{"formula": "amorphous Ga-Zn oxide (Ga:Zn = 2:1)", "case": "Ga atom (bonded to 4 O; 3.15 Å from the defect) at an O vacancy (charge 0; the missing O was bonded to 2 Ga and 1 Zn; nearest metals Ga at 1.4 Å, Ga at 1.7 Å, Zn at 2.3 Å, Ga at 3.1 Å and Ga at 3.1 Å)", "xc": "r²SCAN", "remark": "not checked against measurements; a learned potential made the glass; with the core hole its sign may differ", "initial-state ΔBE(Ga 1s) vs. the Ga mean in the defect-free film [eV]": 0.35, "Ga 1s BE shift (initial state only, same atom, defective minus pristine) [eV]": 0.09}
{"formula": "a-InGaZnO (In:Ga:Zn = 2:3:1)", "case": "Ga atom (bonded to 5 O; 3.75 Å from the defect) at an O vacancy (charge 0; the missing O was bonded to 2 In, 1 Ga and 1 Zn; nearest metals Zn at 1.4 Å, In at 1.8 Å, In at 2.3 Å, Ga at 2.7 Å and Ga at 3.8 Å)", "xc": "r²SCAN", "remark": "not checked against measurements; a learned potential made the glass; with the core hole its sign may differ", "initial-state ΔBE(Ga 1s) vs. the Ga mean in the defect-free film [eV]": -0.06, "Ga 1s BE shift (initial state only, same atom, defective minus pristine) [eV]": -0.23}
{"formula": "a-InGaZnO (In:Ga:Zn = 3:2:1)", "case": "Ga atom (neighbours O at 1.81, 1.85, 1.98 and 2.30 Å; H at 1.66 Å; nearest metal In at 3.26 Å; 1.66 Å from the defect) at an O vacancy holding one H (charge -1; as H on metal; the missing O was bonded to 2 In, 1 Ga and 1 Zn; nearest metals Zn at 1.8 Å, Ga at 2.0 Å, In at 2.2 Å, In at 2.6 Å and In at 3.3 Å)", "xc": "r²SCAN", "remark": "not checked against measurements; a learned potential made the glass; it may ionize in a larger cell; metals trap two of the electrons, and in HSE06 such forms are almost never as stable as charge +1; includes a lasting rearrangement of the glass; without the cell's charged background, about 0.2 eV higher per unit of positive charge; with the core hole its sign may differ", "initial-state ΔBE(Ga 1s) vs. the Ga mean in the defect-free film [eV]": 0.40, "Ga 1s BE shift (initial state only, same atom, defective minus pristine) [eV]": 0.39}
{"formula": "amorphous Ga-Zn oxide (Ga:Zn = 5:1)", "case": "Ga atom (bonded to 4 O; 3.83 Å from the defect) at interstitial H (charge +1; as a hydroxyl; nearest metals Ga at 2.3 Å, Ga at 2.4 Å, Ga at 2.6 Å, Zn at 2.6 Å and Ga at 3.1 Å)", "xc": "r²SCAN", "remark": "not checked against measurements; a learned potential made the glass; without the cell's charged background, about 0.2 eV higher per unit of positive charge; with the core hole its sign may differ", "initial-state ΔBE(Ga 1s) vs. the Ga mean in the defect-free film [eV]": 0.14, "Ga 1s BE shift (initial state only, same atom, defective minus pristine) [eV]": 0.04}
{"formula": "amorphous ternary oxide containing indium and gallium in a mole ratio of 1 to 2", "case": "Ga atom (neighbours O at 1.85, 1.87 and 1.88 Å; H at 1.60 Å; nearest metal Ga at 3.06 Å; 1.6 Å from the defect) at an O vacancy holding one H (charge +1; as H on metal; the missing O was bonded to 1 In and 2 Ga; nearest metals Ga at 1.8 Å, Ga at 1.9 Å, In at 2.1 Å, Ga at 3.0 Å and Ga at 3.3 Å)", "xc": "r²SCAN", "remark": "not checked against measurements; a learned potential made the glass; without the cell's charged background, about 0.2 eV higher per unit of positive charge; with the core hole its sign may differ", "initial-state ΔBE(Ga 1s) vs. the Ga mean in the defect-free film [eV]": 0.47, "Ga 1s BE shift (initial state only, same atom, defective minus pristine) [eV]": 0.42}
{"formula": "amorphous ternary oxide containing gallium and zinc in a mole ratio of 1 to 2", "case": "Ga atom (bonded to 4 O; 3.66 Å from the defect) (the higher in shift of 2 such) at interstitial H (charge -1; as H on metal; nearest metals Ga at 1.6 Å, Ga at 2.4 Å, Zn at 3.0 Å, Zn at 3.2 Å and Zn at 3.3 Å)", "xc": "r²SCAN", "remark": "not checked against measurements; a learned potential made the glass; usually not the lowest form at this charge; includes a lasting rearrangement of the glass; without the cell's charged background, about 0.2 eV higher per unit of positive charge; with the core hole its sign may differ", "initial-state ΔBE(Ga 1s) vs. the Ga mean in the defect-free film [eV]": 0.26, "Ga 1s BE shift (initial state only, same atom, defective minus pristine) [eV]": 0.06}
{"formula": "glassy Ga2O3", "case": "Ga atom (bonded to 4 O; 3.40 Å from the defect) at interstitial H (charge -1; as a hydroxyl; nearest metals Ga at 2.5 Å, Ga at 2.6 Å, Ga at 2.9 Å, Ga at 3.2 Å and Ga at 3.2 Å)", "xc": "r²SCAN", "remark": "not checked against measurements; a learned potential made the glass; it may ionize in a larger cell; metals trap two of the electrons; without the cell's charged background, about 0.2 eV higher per unit of positive charge; with the core hole its sign may differ", "initial-state ΔBE(Ga 1s) vs. the Ga mean in the defect-free film [eV]": 0.43, "Ga 1s BE shift (initial state only, same atom, defective minus pristine) [eV]": -0.10}
{"formula": "amorphous ternary oxide containing indium and gallium in a mole ratio of 3 to 1", "case": "Ga atom (bonded to 5 O; 3.69 Å from the defect) at an O vacancy (charge 0; the missing O was bonded to 2 In and 1 Ga; nearest metals In at 1.6 Å, Ga at 1.6 Å, In at 2.3 Å, In at 3.2 Å and Ga at 3.5 Å)", "xc": "r²SCAN", "remark": "not checked against measurements; a learned potential made the glass; with the core hole its sign may differ", "initial-state ΔBE(Ga 1s) vs. the Ga mean in the defect-free film [eV]": 0.15, "Ga 1s BE shift (initial state only, same atom, defective minus pristine) [eV]": -0.02}
{"formula": "amorphous ternary oxide containing gallium and zinc in a mole ratio of 1 to 1", "case": "Ga atom (with a share of the trapped electrons; neighbours O at 1.85, 1.86 and 1.94 Å; nearest metal Ga at 2.31 Å; 1.98 Å from the defect) at an O vacancy holding one H (charge -1; as H on metal; the missing O was bonded to 2 Ga and 1 Zn; nearest metals Ga at 1.4 Å, Ga at 2.0 Å, Zn at 2.0 Å, Ga at 3.3 Å and Ga at 3.5 Å)", "xc": "r²SCAN", "remark": "not checked against measurements; a learned potential made the glass; metals trap two of the electrons; includes a lasting rearrangement of the glass; without the cell's charged background, about 0.2 eV higher per unit of positive charge; with the core hole its sign may differ", "initial-state ΔBE(Ga 1s) vs. the Ga mean in the defect-free film [eV]": -0.26, "Ga 1s BE shift (initial state only, same atom, defective minus pristine) [eV]": -0.34}
{"formula": "a-InGaZnO (In:Ga:Zn = 1:4:1)", "case": "Ga atom (bonded to 4 O; 3.76 Å from the defect) at interstitial H (charge +1; as a hydroxyl; nearest metals Zn at 2.5 Å, Ga at 2.6 Å, In at 2.6 Å, Ga at 2.8 Å and Ga at 2.8 Å)", "xc": "r²SCAN", "remark": "not checked against measurements; a learned potential made the glass; includes a lasting rearrangement of the glass; without the cell's charged background, about 0.2 eV higher per unit of positive charge; with the core hole its sign may differ", "initial-state ΔBE(Ga 1s) vs. the Ga mean in the defect-free film [eV]": -0.05, "Ga 1s BE shift (initial state only, same atom, defective minus pristine) [eV]": 0.00}
{"formula": "amorphous In-Ga oxide (In:Ga = 1:1)", "case": "Ga atom (bonded to 5 O; 3.96 Å from the defect) at interstitial H (charge -1; as a hydroxyl; nearest metals Ga at 2.4 Å, Ga at 2.6 Å, Ga at 2.6 Å, In at 2.7 Å and In at 3.4 Å)", "xc": "r²SCAN", "remark": "not checked against measurements; a learned potential made the glass; metals trap two of the electrons, and in HSE06 such forms are almost never as stable as charge +1; without the cell's charged background, about 0.2 eV higher per unit of positive charge; with the core hole its sign may differ", "initial-state ΔBE(Ga 1s) vs. the Ga mean in the defect-free film [eV]": -0.09, "Ga 1s BE shift (initial state only, same atom, defective minus pristine) [eV]": -0.01}
{"formula": "amorphous In-Ga oxide (In:Ga = 1:5)", "case": "Ga atom (bonded to 5 O; 3.53 Å from the defect) at interstitial H (charge -1; as H on metal; nearest metals Ga at 1.5 Å, Ga at 2.2 Å, Ga at 2.6 Å, Ga at 3.2 Å and Ga at 3.3 Å)", "xc": "r²SCAN", "remark": "not checked against measurements; a learned potential made the glass; usually not the lowest form at this charge; without the cell's charged background, about 0.2 eV higher per unit of positive charge; with the core hole its sign may differ", "initial-state ΔBE(Ga 1s) vs. the Ga mean in the defect-free film [eV]": 0.01, "Ga 1s BE shift (initial state only, same atom, defective minus pristine) [eV]": 0.06}